First-principles data

KLaPt2Sb2 (Pmm2), -1.5% biaxial strain in the (001) plane, other dimensions held by GGA-PBE -> mean distance to the nearest neighbour 2.866 Å, shortest distance from K to its first shell of neighbours 3.429 Å, longest distance from K to its first shell of neighbours 3.468 Å